formula & system & method & remark & result \\
\hline
clean (0001) surface of ruthenium & reaction RuO4 → RuO3* + O* at a full inhibitor layer of HCOOH (bound by HCOOH → CHO2* + ½ H2; 7.6 per nm²), less one molecule per cell,, surface cell area 1.57 nm² & optB88-vdW//r2SCAN+rVV10 & not checked against measurements; its electronic state is in doubt; the inhibitors move aside, over an unknown barrier & apparent activation energy relative to the separated reactants -1.17 eV; E$_a$ from the adsorbed state 1.06 eV; transition-state destabilization by the inhibitor (positive if raised), inhibited minus uninhibited surface at their respective best sites 3.39 eV \\
amorphous InGaZnO_x (In/Ga/Zn molar ratio 1/3/2) & Ga atom (bonded to 5 O; 3.48 Å from the defect) at interstitial H (charge -1; as a hydroxyl; nearest metals Zn at 2.4 Å, In at 2.7 Å, In at 2.8 Å, Ga at 2.8 Å and Ga at 3.0 Å) & LAK on r2SCAN geometries & such values missed their lab check; a learned potential made the glass; it may ionize in a larger cell; metals trap two of the electrons, and in HSE06 such forms are almost never as stable as charge +1; the sign means little, as η is near 1 & nuclear quadrupole coupling constant C_Q of ⁷¹Ga -15.6 MHz \\
*CH$_2$NCH → *CHNCH + *H on CoSi$_2$(111) (Si-terminated) & - & harmonic transition-state theory on RPBE//rev-vdW-DF2 & - & log₁₀ of the forward rate constant k$_f$ (s⁻¹) at 200 °C 9.9; log₁₀ of the forward rate constant k$_f$ (s⁻¹) at 300 °C 10.5; log₁₀ of the forward rate constant k$_f$ (s⁻¹) at 400 °C 10.9; 300 °C reverse rate constant per site at unit coverages, log10(k/s⁻¹) 9.3 \\
trisilylamine adsorbed on amorphous SiO2 with 4.1 Si-CH3 per nm² & associative (non-dissociative) adsorption at 0.69 nm⁻² & ωB97M-V//r2SCAN+rVV10 & not checked against measurements; one small patch, and a learned potential made the glass & binding energy to the surface (negative if bound) -0.66 eV \\
Ge-alloyed polar Pca2₁ Hf$_{0.25}$Zr$_{0.75}$O$_2$ with Ge on 6.25% of cation sites & unstressed, one Zr$_{23}$Hf$_7$Ge$_2$O$_{64}$ special quasi-random structure, single-domain, long axis labelled 1, positive 3 along the polarization relative to the fluorite parent phase & r2SCAN+rVV10 & not checked against measurements & stiffness matrix element C44 81 GPa; stiffness matrix element C55 66 GPa; stiffness matrix element C66 105 GPa \\
gaseous Ru(CO)4(SMe2) & name: tetracarbonyl(dimethyl sulfide)ruthenium & binary-encounter-Bethe (BEB) theory on Hartree-Fock orbitals with an ωB97M-V threshold & not checked against measurements; Hartree-Fock's electronic state may differ from DFT's & total electron-impact ionization cross section at 50 eV 21.4 Å²; total electron-impact ionization cross section at 70 eV 23.5 Å²; total electron-impact ionization cross section at 100 eV 23.6 Å²; total electron-impact ionization cross section at 200 eV 19.7 Å²; total electron-impact ionization cross section at 500 eV 12.0 Å²; total electron-impact ionization cross section at 1000 eV 7.41 Å² \\
Ge–O bond cleavage in GeCl(OH)$_2$-OGeH$_3$ (a cluster model of GeO$_2$) by HF together with H$_3$O⁺ in aqueous solution & associative mechanism, 3 additional explicit waters, preformed etchant complex at 1 mol/L & ωB97M-V/C-PCM//B3LYP-D4 & this method missed its lab check & reactant-complex free energy at 25 °C, referenced to the free reactants 34.6 kJ mol⁻¹; ΔG at 25 °C from the separated reactants to the first transition state (Ge–F bond formation with hydrogen transfer) 49.5 kJ mol⁻¹; G(first intermediate, adduct) − G(separated reactants) at 25 °C 34.1 kJ mol⁻¹; relative Gibbs energy of the adduct INT2 (25 °C, separated reactants as zero) -0.8 kJ mol⁻¹; G(TS3, Ge-O breaking) − ΣG(isolated reactants) at 25 °C 28.8 kJ mol⁻¹; relative free energy of the product complex (PC) at 25 °C, with the sum of the isolated reactants set to zero 21.7 kJ mol⁻¹ \\
the reaction chain-C6* → CCCCC* + C* on Rh(211) & chain-C6: a chain of bare carbon atoms & rev-vdW-DF2 & - & C–C separation in the transition state of the bond undergoing scission 2.10 angstrom; magnitude of the imaginary vibrational wavenumber at the saddle point, slab kept rigid 461 cm⁻¹; net adsorbate charge at the transition state from Bader analysis -1.44 e; change in forward activation energy on including zero-point energy -0.05 eV \\
zinc-blende SiGe & B$_{\mathrm{i}}$ center, atomically ordered alloy, global-minimum geometry for each charge state q & HSE06 & not checked against measurements & charge-state transition level (+1/−1) referenced to the VBM 0.65 eV; pressure coefficient of the (+1/-1) charge transition level with respect to the valence band edge 7 meV/GPa; pressure dependence of the (+1/-1) level depth below E$_C$, d(E$_C$ − E$_T$)/dP -25 meV/GPa \\
amorphous In-Ga-Zn oxide (In:Ga:Zn = 3:1:2) & O atom (bonded to 3 In and 1 Ga; 2.81 Å from the defect) at interstitial H (charge -1; as H on metal; nearest metals Zn at 1.6 Å, Zn at 1.7 Å, Ga at 3.1 Å, In at 3.3 Å and In at 3.3 Å) & r2SCAN & such values missed their lab check; a learned potential made the glass; usually not the lowest form at this charge & C_Q (e²qQ/h) of ¹⁷O 3.80 MHz; asymmetry η$_Q$ of the quadrupole coupling tensor 0.47 \\
an isolated pair of neutral Sn and Ba atoms & lowest electronic state found, relative to the separate atoms & scalar-relativistic ωB97M-V & not checked against measurements & V(r = 1.4 Å) 68.62 eV; V(r = 1.5 Å) 48.13 eV; V(r = 1.6 Å) 33.63 eV; V(r = 1.8 Å) 16.03 eV; V(r = 2 Å) 7.237 eV; V(r = 2.2 Å) 2.921 eV \\
Si(100)-(2×1):H,OH with one of each on every dimer and all OH along the same edge of the row & C atom (bonded to 3 H and C; one of 3 alike) of intact adsorbed GaEt3, adsorbed at an areal density of 0.85/nm² & r2SCAN ΔSCF on r2SCAN+rVV10 geometries & its lab check passed, but had no case like this & C 1s XPS binding energy referred to the vacuum level of the surface before adsorption and calibrated to a single measured peak 288.78 eV \\